At the DFT (PBE) level, a neutral Si vacancy in stishovite (SiO2) (P42/mnm) (under +1.2% of biaxial strain in the (001) plane, 24-atom cell) (remark: doubtful: the moment doesn't fit the electron count, so bands are partly filled on this k-mesh) shows a net spin moment of the cell of 3.304 μB and a largest spin moment on one atom of 0.433 μB.